1. aluminum as an impurity at the Σ = 11 (113) symmetrical tilt boundary about [11̄0] in b.c.c. molybdenum, areal solute density 1.01 atoms/nm²: RPBE (remark: the same calculation in r2SCAN missed its lab check) lowest segregation energy E_seg,min with respect to the most stable solute site in bulk Mo (negative if bound) -0.38 eV